First-principles data

According to DFT (PBE), CHfNTa (No. 160) has a density of states within about 0.2 eV of the Fermi energy of 0.293 states/eV per atom and a Fermi velocity averaged over the Fermi surface of 7.766 10⁵ m/s.

At the r²SCAN+rVV10 level, TiNbO4 (Cmmm) shows a density of states within about 0.2 eV of the Fermi energy of 0.583 states/eV per atom.

At the vdW-DF-cx level, AsRbSe2Sr3 (No. 123) (-3% (001) biaxial strain, out-of-plane dimension fixed) shows a density of states within about 0.2 eV of the Fermi energy of 0.195 states/eV per atom, a total energy per atom referenced to zero strain of 18.82 meV atom⁻¹ and an average in-plane stress (σxx + σyy)/2 (tensile > 0) of -3.064 GPa.

At the DFT (PBE) level, HfN3Ru2 (No. 164) shows a density of states within about 0.2 eV of the Fermi energy of 0.674 states/eV per atom.